Calculated properties

PET-OMat-S (machine-learned potential) predicts that NaLiSc2Te4 [I-4] has a V/N of 37.0 Å³/atom.
LDA predicts that B8 AlP has a V/N of 15.6 Å³/atom.